DFT results

crystal	space group	system	method	remark	result	measured
lithium lead gallium fluoride LiPbGaF6	P-31c, trigonal	temperature: 300	Boltzmann equation in PET-MAD, on a structure that the potential relaxed and DFT didn't	-	mean lattice thermal conductivity κ_L at 300 K (BTE, machine learning potential) 1.54 W m⁻¹ K⁻¹; lattice thermal conductivity along the most conductive direction at 300 K from the Boltzmann transport equation with a machine-learned potential 1.71 W m⁻¹ K⁻¹; Boltzmann-transport lattice thermal conductivity κ_l along the poorest-conducting direction at 300 K from a machine-learned force field 1.46 W m⁻¹ K⁻¹; ratio of maximum to minimum directional lattice thermal conductivity at 300 K from the Boltzmann transport equation with a machine learning interatomic potential 1.17; directionally averaged lattice thermal conductivity κ_L of the isotopically pure crystal at 300 K from the phonon BTE with an ML potential 1.55 W m⁻¹ K⁻¹; average phonon linewidth as a percentage of frequency at 300 K from a BTE calculation with a machine learning potential (MLP) 7.3 %	-
MgAl2Te4	Fd-3m	-	r2SCAN+rVV10	without LO-TO splitting	highest phonon wavenumber at q = 0 (without LO–TO splitting) 318 cm⁻¹	-
potassium lithium zinc oxide KLiZnO2	C2/m, monoclinic	-	r2SCAN	-	conduction-band density of states effective mass 0.41 m_e; electron effective mass in the lightest direction 0.33 m_e; maximum directional electron effective mass 0.51 m_e; splitting between the lowest and next conduction bands at the conduction band minimum 2.71 eV; DOS effective mass m_d* for holes 4.76 m_e; minimum eigenvalue of the hole effective-mass tensor 1.93 m_e	-
Cu6P2S	I4/mmm	-	PBEsol	-	PBEsol orientation-averaged coefficient of linear thermal expansion α at 300 K in the full quasiharmonic approximation 21.4 10⁻⁶/K; PBEsol percentage of the other modes' thermal expansion cancelled at 300 K by phonons that stiffen on expansion 0.0 %	-
Sr-Mg-Pt-Zn compound Sr2Mg3PtZn4	P4mm, tetragonal	-	PBEsol	-	net magnetization 0.00 μB per atom	-
LiZnAl2	P4/mmm	-	isotropic Eliashberg theory in PBEsol	-	superconducting T_c within the isotropic approximation to Eliashberg theory 0.3 K	-
sodium cobalt oxide	I-42d, tetragonal	-	r2SCAN+U	-	formation energy per atom -1.39 eV/atom	-
bismuth zinc palladium oxide Bi2ZnPdO6	P2_1/c, monoclinic	-	PBEsol	-	average volume per atom 12.3 Å3/atom	-
calcium carbodiimide	R-3m, rhombohedral	-	r2SCAN+rVV10	-	ρ_calc 2.32 g cm⁻³; energy above the lowest-energy combination of other phases -451 meV per atom; E_coh per atom 5.94 eV/atom	density = 2.292 g/cm³ (293 K)
yttrium sesquibromide	C2/m, monoclinic	-	rev-vdW-DF2	-	average volume per atom 29.3 Å3/atom	-
potassium gallium germanide KGaGe	P6_3/mmc, hexagonal	wavelength: 633, thickness: 10	PBE	-	633 nm reflectivity 33 %; localized surface plasmon resonance quality factor −ε_1/ε_2 at 633 nm 0.00; lightness in CIE L*a*b* colour space 66; CIE a* 4; color coordinate b* -17; metric chroma (C*) 18	-
K-Ga-Al compound KGaAl	P4/nmm, tetragonal	-	phonons alone in PBEsol, at 300 K	-	300 K mean free path of conduction electrons 4.4 nm	-
zinc-blende gallium monophosphide	-	-	PBEsol, quasi-harmonic to first order	-	PBEsol coefficient of linear thermal expansion (CLTE) at 300 K, averaged over the three axes 5.1 10⁻⁶/K; mean linear CTE (300–1000 K, PBEsol) 5.9 10⁻⁶/K; thermodynamic Gruneisen parameter γ_th from PBEsol at T = 300 K 0.71	linear thermal expansion coefficient = 4.65 10⁻⁶/K (cubic), Grüneisen parameter = 0.76 (high-temperature value, thermal expansion)
scandium zirconium silicide ScZrSi4	Amm2, orthorhombic	-	r2SCAN	-	frequency of the lowest Γ-point optical mode 174 cm⁻¹; maximum zone-center phonon frequency without the nonanalytic correction 454 cm⁻¹	-
beryllium carbonate	R-3c, rhombohedral	-	HSE06	-	formation energy per atom -1.70 eV/atom	BeCO3 (phase not stated): formation enthalpy = -245 kcal/mol (298.15 K)
CuAlSeS	Pmm2, orthorhombic	-	HSE06	-	calculated bandgap 2.20 eV	-
Ti-Ni-Be compound TiNi2Be	Fm-3m, cubic	-	PBE	-	ρ_calc 6.33 g cm⁻³; energy above the lowest-energy combination of other phases 36 meV per atom; E_coh per atom 5.03 eV/atom; density of states at the Fermi energy 0.71 per eV per atom	-
brannerite-type cadmium metavanadate	-	-	r2SCAN+rVV10	-	min. optical phonon freq. 115 cm⁻¹; frequency of the highest optical mode at the Γ point (LO–TO splitting included) 964 cm⁻¹; summed width of the hyperbolic frequency windows 647 cm⁻¹	-
Si2O3I2	P321, trigonal	-	r2SCAN+rVV10	-	net magnetization 0.00 μB per atom	-
xenotime-type scandium(III) phosphate	-	gap: HSE06	the Bethe-Salpeter equation (on r2SCAN's bands, from HSE06's gap)	-	first bright exciton energy (based on the HSE06 gap) 5.82 eV	-
neodymium gallium antimonide NdGaSb2	C222_1, orthorhombic	-	r2SCAN+rVV10	4f levels left out	calculated bandgap 0.00 eV	-
L12 NaPb3	-	-	r2SCAN	-	ρ_calc 9.15 g cm⁻³; energy above the lowest-energy combination of other phases -19 meV per atom; E_coh per atom 2.55 eV/atom; density of states at the Fermi energy 0.50 per eV per atom	-
Li2BaSiS4	I-42m	-	r2SCAN	-	formation energy per atom -1.60 eV/atom	-
lithium metaarsenite	Iba2, orthorhombic	share: 33	PBE0 with 33% exact exchange	-	PBE0 band gap with 33% exact exchange 5.80 eV	-